- hydroxylated Al₂O₃(0001) of the α phase, with 15.3 bridging OH groups per nm², reaction O-GaMe2* + H2O → O-GaMe(OH)* + CH4 (co-reactant's ligand exchange; following O-H* + GaMe3 → O-GaMe2* + CH4; the grafted Ga is bonded to one O and one OH of the surface), A_cell = 1.37 nm²: transition-state theory on HSE06-D3(BJ)//r2SCAN+rVV10 (remark: r2SCAN+rVV10 missed its lab check on barriers) log10 of the rate of crossing the barrier in s⁻¹ (from the gas at 1 Torr, per free site, 100 °C) -4.4, log10 of the rate of crossing the barrier in s⁻¹ (from the gas at 1 Torr, per free site, 200 °C) -3.0, log10 of the rate of crossing the barrier in s⁻¹ (from the gas at 1 Torr, per free site, 300 °C) -2.1, log10 of the rate of crossing the barrier in s⁻¹ (from the gas at 1 Torr, per free site, 400 °C) -1.4, log10 of the rate constant of crossing the barrier in s⁻¹ (from the adsorbed state, 100 °C) -1.4, log10 of the rate constant of crossing the barrier in s⁻¹ (from the adsorbed state, 200 °C) 1.7
- bismuth adatom on gold (111): RPBE (remark: the same calculation in r2SCAN+rVV10 missed its lab check on metal adatoms) adsorption energy from the free atom (negative if bound) -2.414 eV